Calculated properties

compound	space group	system	method	remark	result
ZnInGaO4	R3m	In-site P, orientationally averaged, ordered configuration, +2 charge state, without scattering by free carriers	r²SCAN + T-matrix and Boltzmann transport	this method missed its lab check on dopants that give free carriers; the defect's scattering is probably a little low; the real, disordered material conducts heat much less well	threshold defect concentration (10% decrease in lattice thermal conductivity κ_lat, 300 K) 3.6e+19 per cm³; threshold defect concentration (50% decrease in lattice thermal conductivity κ_lat, 300 K) 7e+20 per cm³
clean Ru(0001) surface	-	band of the C-H stretch of CH3 bonded to N (the 5th highest in wavenumber of 7 such; 2 modes per cell) at the reacting site after the step Ta(NMe2)5 → Ta(NMe2)4* + NMe2*, cell area 1.0 nm²	rev-vdW-DF2	the product may have lower forms	mean bond distance of the stretching bonds 1.113 angstrom
Pd2Si	P-62m	free-standing (0001) slab, 0.19 nm thick,, 1-layer slab, Pd/Si termination on both surfaces, cleavage plane 1.75 Å above the next Pd/Si plane, 300 K, transport along [11-20]	PBEsol on rescaled r²SCAN geometries	not checked against measurements	ballistic Landauer conductance per unit width at μ − EF = +0.1 eV 3.91 G₀/nm
clean (0001) surface of β-Si3N4	-	Si atom (in Cl4Si2; bonded to Cl and Si, and to 3 N of the surface) of reacted Si2Cl6 (split into Cl4Si2 (on N and Si) and 2 × Cl (on Si)), areal coverage of 0.67 per square nanometer	HSE06 ΔSCF on r²SCAN+rVV10 geometries	not checked against measurements; the surface is metastable, as it has a lower form; other products may be lower	BE(Si 2p3/2) − BE(Si 2p3/2, Si bonded to 3 Cl and Si in Si2Cl6 gas) -0.74 eV
gaseous GaMe2(tBu)	-	name: (tert-butyl)dimethylgallium	binary-encounter-Bethe (BEB) theory on G0W0 levels//ωB97X-D3(BJ)	not checked against measurements	electron-impact ionisation rate coefficient for Maxwellian electrons at kT = 2 eV 5.6e-16 m³/s; electron-impact ionisation rate coefficient for Maxwellian electrons at kT = 3 eV 4.5e-15 m³/s; electron-impact ionisation rate coefficient for Maxwellian electrons at kT = 5 eV 2.9e-14 m³/s; electron-impact ionisation rate coefficient for Maxwellian electrons at kT = 10 eV 1.5e-13 m³/s
wurtzite BeO	P63mc	Be-site P, q = +1, defect density 1×10²⁰ cm⁻³, without phonon-carrier scattering, orientational average	r²SCAN + T-matrix and Boltzmann transport	this method missed its lab check on dopants that give free carriers; the defect's scattering is probably a little low	κL reduction at 300 K 68 %; additional thermal resistivity at 300 K 5.9 m K/kW
BN	F-43m	cleavage fracture on (111) planes, separated into stepped faces in a 5.11 Å by 5.11 Å, 60° simulation cell	PBEsol on rescaled r²SCAN geometries	not checked against measurements; may depend on the slab's thickness; the slab has begun to turn into another phase	relaxed work of separation W_sep for the lowest-energy structure found with r2SCAN (both surfaces combined) 8.98 J/m²
interstitial O2 molecule in 1:1:2 amorphous In-Ga-Zn oxide (ratio In:Ga:Zn)	-	void-adjacent site where it sits as triplet O2 in charge state 0, neither O bonded to a metal, EF at the CBM, relative to O2 gas	HISS	a learned potential made the glass; not checked against measurements, and a related check on crystals missed; without dispersion; one site in one model	defect formation energy, q = 0 1.04 eV
CoSn	P6/mmm	1/3[11-20](0001) slip, slip between atomic layers separated by 2.10 Å	DFT (r2SCAN)	not checked against measurements	peak restoring shear stress from the GSFE curve, normal-only relaxation 11.73 GPa
HfB2	P6/mmm	vacancy-mediated Sn diffusion, Hf-site substitutional–vacancy pair, vacancy also on the Hf site	optB86b-vdW on r²SCAN geometries	not checked against measurements; an upper bound; activation energies built on it missed their lab check	barrier to migration parallel to the (001) plane 5.55 eV; upper bound on the migration barrier for three-dimensional diffusion 9.13 eV; energy of the highest solute–vacancy exchange transition state above the lowest-energy solute–vacancy pair 0.72 eV
amorphous In-Ga-Zn-O (In:Ga:Zn = 1:2:1)	-	Zn atom (bonded to 4 O; to 5 O without the defect; 2.51 Å from the defect) at an O vacancy with one H 3.9 Å away (charge -1; as H on metal; the missing O was bonded to 1 In, 2 Ga and 1 Zn; the metals nearest to the vacant site are Ga at 1.8 Å, In at 2.0 Å, In at 2.2 Å, Zn at 2.5 Å and In at 3.2 Å)	LAK on r²SCAN geometries	such values missed their lab check; a learned potential made the glass; the structure isn't a minimum in HSE06; metals trap two of the electrons, and in HSE06 such forms are almost never as stable as charge +1	C_Q (e²qQ/h) of ⁶⁷Zn 21.1 MHz
RuSi	Pm-3m	interstitial Cu	DFT (r2SCAN)	-	Cu Bader charge -0.85 e; local magnetic moment on Cu 0 μ_B; defect relaxation volume 22.3 Å^3; d_min(Cu-Si) 2.06 angstrom; d_min(Cu-Ru) 2.29 angstrom
amorphous indium-zinc oxide (2:1 In:Zn)	-	O atom (bonded to 2 In and 2 Zn at 2.01 to 2.20 Å), defect-free quenched configuration #5	r²SCAN with semicore states	such values missed their lab check; a learned potential made the glass	¹⁷O quadrupole coupling constant (C_Q) 1.09 MHz
wurtzite GaN	P63mc	In on Ga's site next to interstitial F, charge -1, Cs symmetry, local vibrational mode: the 5th highest of 7 found about its light atoms, in a phonon gap	DFT (r2SCAN)	further local modes may be missing	KE(defect F)/KE(mode) 0.73; squared amplitude of the normalised mass-weighted eigenvector on one N atom at a distance of 2.32 Å from the defect F 0.04; squared amplitude of the normalised mass-weighted eigenvector on one N atom at a distance of 2.33 Å from the defect F 0.04; squared amplitude of the normalised mass-weighted eigenvector on one N atom at a distance of 2.42 Å from the defect F 0.03; squared amplitude of the normalised mass-weighted eigenvector on one N atom at a distance of 2.46 Å from the defect F 0.03; squared amplitude of the normalised mass-weighted eigenvector on one N atom at a distance of 2.45 Å from the defect F 0.02
cluster of 3 palladium atoms on a (0001)-oriented 4H-SiC substrate passivated with one H per uppermost Si atom	-	lowest-energy configuration found, surface reaction allowed	r²SCAN+rVV10	this method missed its lab check; it reacts with the surface, and a lower structure may well be missing	binding energy per atom relative to isolated adatoms (positive = bound) 0.64 eV; average binding energy per atom of the supported cluster, free-atom reference (positive = bound) 3.36 eV
•N≡Ga3 dangling bond with an added F, near the interface of Al2O3 on GaN(0001)	-	in the GaN, 1.3 Å away from interface 2 with Al2O3, nitrogen face (000-1)	DFT (r2SCAN)	one site in one model; the site was built around H, so may be tight; a lower structure may be missing; the passivant doesn't stay bonded at the defect; the defect moves or rebonds away from this site; its depth differs with its charge; not checked against measurements	fluorine binding energy referenced to the isolated atom in the n-type limit (Fermi energy at the CBM of GaN, positive if favorable) 3.59 eV
NbAl3	I4/mmm	dissolved Si, rich limits set by the pure elements or spontaneous vacancies, ignoring other compounds	PBEsol on r²SCAN geometries	the same calculation in r2SCAN missed its lab check	equilibrium activation energy for diffusion by the Al vacancy mechanism, relative to its most stable site (Nb-rich limit) 2.49 eV; equilibrium activation energy for diffusion by the Al vacancy mechanism, relative to its most stable site (Al-rich limit) 3.06 eV
zinc-blende GaAs	F-43m	vacancy on the As sublattice next to Ga-site Si, charge +1, spin 1/2, about Cs symmetry, nucleus: As with 1 Si at 2.39 Å and 3 Ga at 2.48 to 2.49 Å, 2.39 Å from the atom with the most spin, mean of 2 alike	hybrid DFT (HSE06)	this charge is never the stable one	arsenic-75 quadrupolar coupling constant CQ 61.0 MHz; ηQ 0.31; Voronoi spin population of the atom 0.053 electrons; s-projected spin magnetization within the atom's PAW sphere 0.002 electrons; local p-channel spin population (PAW-sphere projection) 0.024 electrons; atomic d spin population ρd (PAW sphere) 0.002 electrons
ZrO2:Nd (Pca2₁, 6.25% cation-site substitution, 1.56% of O sites vacant for charge balance)	-	(001) film, biaxial strain ε = 0%, one quasi-random cation arrangement in a Zr30Nd2O63 cell	DFT (PBEsol)	not checked against measurements	lattice constant a 5.279 angstrom; b-axis lattice constant 5.073 angstrom; lattice parameter c 5.110 angstrom
the aqueous cleavage of the Y-O bond of YCl2(H2O)-OY(OH)2(H2O) (a cluster model of Y2O3) by HF	-	3 further explicit waters, etchant at 1 mol/L, a path on which the metal first binds the new group	ωB97M-V/C-PCM//B3LYP-D4	this method missed its lab check; the change with temperature is unreliable; another path, with a much lower barrier, may be taken instead; the metal has fewer neighbors than in many solids, so may react far more easily than its film; the metal may hold too few waters; ωB97M-V's barriers on metals are below measured ones; forms with a further bridge, which can be much lower, were left out	log10 k (Eyring, per bond, k in s⁻¹, 80 °C, 1 M etchant) 3.7
HF2⁻-induced Si–Si cleavage of SiH(SiH3)2-SiH3 in water (cluster model for Si)	-	no extra explicit waters, [etchant] = 1 mol/L, direct path with no adduct formed	DLPNO-CCSD(T)/CBS//B3LYP-D4 plus ωB97M-V/SMD solvation	this method missed its lab check; B3LYP-D4 and ωB97M-V disagree, so the saddle may be misplaced; a lower path may exist; with so few waters the barrier may be far off	Gibbs energy of activation at 25 °C taken as the largest increase from the reactants or any preceding minimum 92.3 kJ mol⁻¹; log10 k (Eyring, per bond, k in s⁻¹, 25 °C, 1 M etchant) -3.4
monolayer WSe2 capped with amorphous HfO2	-	Se atom (bonded to 1 O at 1.72 Å and 3 W at 2.49 to 2.54 Å; 1.7 Å from the defect's centre; 1.4 Å into the monolayer WSe2 from the interface) at an O dangling bond (backed by one Hf) (charge +1; 0.3 Å into the amorphous HfO2 from the interface) in a stack	HSE06 on HSE06+D3(BJ) geometries	one small model of the interface; includes a wider rearrangement of the stack; atoms move off their sites	IAO atomic charge of selenium in the electronic ground state 0.60 e
β-Ga2O3	C2/m	oxygen divacancy, charge +1, spin 1/2, on the O site with 3 Ga at a mean 1.91 Å and the O site with 3 Ga at a mean 1.87 Å, about C1 symmetry, nucleus: Ga with 5 O at 1.90 to 2.03 Å, 3.42 Å from the atom with the most spin	hybrid DFT (HSE06)	this charge is never the stable one	CQ(⁶⁹Ga) 26.4 MHz; ηQ 0.38; Voronoi spin population of the atom 0.033 electrons; s-projected spin magnetization within the atom's PAW sphere 0.003 electrons; local p-channel spin population (PAW-sphere projection) 0.005 electrons; atomic d spin population ρd (PAW sphere) 0.003 electrons
amorphous In-Ga-Zn-O (In:Ga:Zn = 5:1:3)	-	Zn atom (bonded to 4 O; 2.42 Å from the defect) at interstitial H (charge -1; as a hydroxyl; nearest metals Ga at 2.3 Å, Zn at 2.4 Å, In at 2.7 Å, Zn at 2.8 Å and In at 2.9 Å)	HSE06 on r²SCAN geometries	such values missed their lab check; a learned potential made the glass; it may ionize in a larger cell; metals trap two of the electrons, and in HSE06 such forms are almost never as stable as charge +1; includes a lasting rearrangement of the glass	C_Q (e²qQ/h) of ⁶⁷Zn 24.4 MHz